Simulation summary

Formula & System & Theory & Remark & Result \\
\hline
the aqueous cleavage of the Ti-O bond of Ti(OH)3-OTi(OH)3 (a cluster model of TiO2) by HF2⁻ with NH4⁺ & 3 further explicit waters, etchant at 1 mol/L, its parts already together, a path on which the metal first binds the new group & ωB97M-V/SMD//B3LYP-D4 & this method missed its lab check; includes the metal's uptake of water; the metal may hold too few waters; forms with a further bridge, which can be much lower, were left out & Gibbs free energy of association of the separated reactants into the reactant complex at 25 °C 3.5 kJ mol⁻¹; Gibbs free energy of the first transition state (Ti-F bond formation and H transfer) relative to the separated reactants at 25 °C 6.0 kJ mol⁻¹; Gibbs free energy at 25 °C of intermediate Int1 (after the metal binds a new ligand other than water, before bond cleavage) referenced to the infinitely separated reactants -31.4 kJ mol⁻¹; Gibbs free energy of TS2 (Ti–F bond formation) relative to the separated reactants at 25 °C -18.6 kJ mol⁻¹; Gibbs free energy change at 25 °C from the separated reactants to the second intermediate, with the bond intact and a new non-water ligand on the metal center -69.1 kJ mol⁻¹; G$_{rel}$ of the 3rd TS (H transfer, T = 25 °C, zero at separated reactants) -9.8 kJ mol⁻¹ \\
aqueous Si-N bond cleavage of SiF$_{2}$-NH in the SiF$_{2}$NH(SiH$_{2}$NH)$_{3}$ ring (silicon nitride cluster model) by water & 3 further explicit waters, in pure water, associative path & LC-ωPBE-D3(BJ)/SMD//B3LYP-D4 & this method missed its lab check & Gibbs free energy of association of the separated reactants into the reactant complex at 25 °C 25.8 kJ mol⁻¹; ΔG‡(TS1) vs. separated reactants (Si–O formation, 25 °C) 40.4 kJ mol⁻¹; G$_{rel}$ of the 1st intermediate (adduct, T = 25 °C, referenced to separated reactants) 21.4 kJ mol⁻¹; relative Gibbs energy of TS2 (hydrogen transfer, 25 °C, separated reactants as zero) 33.4 kJ mol⁻¹; Gibbs free energy of the second intermediate (adduct) relative to the separated reactants at 25 °C 15.5 kJ mol⁻¹; G$_{rel}$ of the 3rd TS (H transfer, T = 25 °C, zero at separated reactants) 25.3 kJ mol⁻¹ \\